At the r²SCAN level, Zr3Ru2Ag in P4/mmm, no. 123 shows a DOS at the Fermi level of 0.57 per eV per atom.